Calculated properties

Task: estimate the DFT (PBEsol) result for Sc2BiAs (R-3m).
Answer: bulk modulus B 78 GPa

Task: estimate the PET-MAD-S 1.6 (machine-learned potential) result for GaAl6As5P2 (R3m).
Answer: bulk modulus B 71 GPa

Task: estimate the DFT (PBEsol) result for Ba2YAu5S6 (C2/m).
Answer: bulk modulus B 56 GPa

Q: What does DFT (PBEsol) give for Ti4PN2S (P-6m2)?
A: The bulk modulus B is 207 GPa.

Task: estimate the DFT (PBEsol) result for CdZn2SeTe2 (I-4m2).
Answer: bulk modulus B 51 GPa

Q: What does MACE-MPA-0 (machine-learned potential) give for Sr2CaBN3 (P4/mmm)?
A: The bulk modulus B is 75 GPa.

Task: estimate the GFN1-xTB (tight binding) result for B3NP2 (Imm2).
Answer: bulk modulus B 208 GPa

Q: What does MACE-MPA-0 (machine-learned potential) give for RbK2Cu3P2 (R-3m)?
A: The bulk modulus B is 21 GPa.

Q: What does DFT (PBEsol) give for TaMn4Os (F-43m)?
A: The bulk modulus B is 319 GPa.

Q: What does PET-MAD-S 1.6 (machine-learned potential) give for Cd2Ge2AsP3 (C2)?
A: The bulk modulus B is 68 GPa.

Task: estimate the PET-MAD-S 1.6 (machine-learned potential) result for NbTa3 (P42/mmc).
Answer: bulk modulus B 155 GPa

Task: estimate the DFT (PBEsol) result for YNiCuZn (R3m).
Answer: bulk modulus B 94 GPa

Q: What does HSE06 hybrid DFT give for Zn5S3SeTe (Imm2)?
A: The bulk modulus B is 65 GPa.

Task: estimate the DFT (PBEsol) result for Pb3ZnSe2Te2 (Amm2).
Answer: bulk modulus B 40 GPa

Task: estimate the PET-MAD-S 1.6 (machine-learned potential) result for BaSrF4 (P4/nmm) (2 + 2 superlattice).
Answer: bulk modulus B 66 GPa

Q: What does MACE-MPA-0+D3(BJ) (machine-learned potential) give for ScIn2AlO6 (C2/m)?
A: The bulk modulus B is 170 GPa.